1. alpha-Bi₂O₃: SevenNet-0 (machine-learned potential) formation enthalpy -1.3 eV atom⁻¹; vs observed: formation enthalpy -137.1 kcal/mol (291 K)